Simulation summary

- α-cristobalite SiO2(101) surface with 4.9 single silanol groups per nm², band of the O-H stretch of weakly hydrogen-bonded OH bonded to Si (the higher in wavenumber of 2 such; one mode per cell) at the reacting site after the step Hf-O-H* + AlMe3 → Hf-O-AlMe2* + CH4 (earlier: HfCl4 binds at O-H and loses Cl as HCl, then H2O replaces the grafted group's Cl with OH, releasing HCl (three times)), cell area 1.6 nm²: GGA-PBEsol (remark: not checked against measurements; the product may have lower forms) infrared intensity I_⊥ (per cell, field perpendicular to the surface plane) 12 km/mol